[DFT-HSE06] Au2HgSiS2Se2 (#42): calculated smallest direct gap = 0.477 eV, hole mass (harmonic mean over directions) = 0.180 m_e
[TASK] SnSi7 (P-4m2), +2.4% biaxial strain in the (001) plane, other dimensions held: calculated smallest direct gap = 0.798 eV
[r2SCAN+rVV10] Cd4SSeTe2 (#160): calculated smallest direct gap = 0.460 eV
[DFT-r2SCAN] In2Al5P3As4 (#160): calculated smallest direct gap = 1.516 eV
[DD-r2SCANH+SOC] CuCdAlS3 (#8): calculated smallest direct gap = 2.271 eV
[r2SCAN+rVV10] LiScSn2O6 (#146), -2.4% uniaxial strain along [0001]: calculated smallest direct gap = 3.660 eV
[DFT (LDA)] LaSbS2F2 (#31), +2.25% biaxial strain in the (001) plane: calculated smallest direct gap = 1.694 eV
[HISS+SOC] LaNiBi (F-43m), +1.2% shear strain between [001] and [110]: calculated smallest direct gap = 0.966 eV, energy relative to the unstrained cell = 0.321 meV/atom, shear stress = 0.344 GPa
[rVV10] Cr2S3Se (#156), at 2 GPa (remark: doubtful: the gap is so narrow that the bands may be crossed or inverted): calculated smallest direct gap = 0.496 eV
[DFT-HSE06] Ca4HgO5 (#87): calculated smallest direct gap = 3.151 eV
[DFT-HSE06] HgZnSSe (#160), -1% biaxial strain in the (0001) plane: calculated smallest direct gap = 0.628 eV
[DD-r2SCANH+SOC] CdS (#136): calculated smallest direct gap = 2.870 eV; vs observed: CdS (wurtzite, P63mc): band gap 2.42 eV (at Γ)
[DFT-r2SCAN] BeCu2Cl4 (#121), at 4 GPa: calculated smallest direct gap = 2.844 eV
[optB88-vdW] Zr3S2Se4 (P-3m1): calculated smallest direct gap = 0.645 eV
[DD-r2SCANH] CsKBrI (#160), +2% uniaxial strain along [0001]: calculated smallest direct gap = 6.490 eV
[LAK] BeMg2ZnSeTe3 (#38): calculated smallest direct gap = 2.081 eV